Computed values

[rev-vdW-DF2] CHCCHCO(a) → CCCHCO(a) + H(a) on the Co(0001) facet: stretched C-H bond length in the TS geometry (bond breaking) = 1.68 angstrom, ν‡ (magnitude of the imaginary frequency, fixed slab) = 843 1/cm, net adsorbate charge at the transition state from Bader analysis = -1.29 e, ΔE_ZPE‡ for the forward reaction = -0.15 eV
[rev-vdW-DF2] reaction CH2C* + O* → CHC* + OH* on the Ir(111) surface: stretched C-H bond length in the TS geometry (bond breaking) = 1.45 angstrom, H-O bond length in the transition state (forming bond) = 1.18 angstrom, ν‡ (magnitude of the imaginary frequency, fixed slab) = 1315 1/cm, net adsorbate charge at the transition state from Bader analysis = -0.93 e, ΔE_ZPE‡ for the forward reaction = -0.17 eV
[rev-vdW-DF2] C2H5(ads) → C2H4(ads) + H(ads) on NiSi(010) (Ni/Si termination, b < a < c): stretched C-H bond length in the TS geometry (bond breaking) = 1.73 angstrom, ν‡ (magnitude of the imaginary frequency, fixed slab) = 880 1/cm, net adsorbate charge at the transition state from Bader analysis = -0.77 e, ΔE_ZPE‡ for the forward reaction = -0.15 eV
[rev-vdW-DF2] CH2CHC(a) → CHCHC(a) + H(a) on the Ru(10-15) facet: stretched C-H bond length in the TS geometry (bond breaking) = 1.62 angstrom, ν‡ (magnitude of the imaginary frequency, fixed slab) = 852 1/cm, net adsorbate charge at the transition state from Bader analysis = -0.80 e, ΔE_ZPE‡ for the forward reaction = -0.12 eV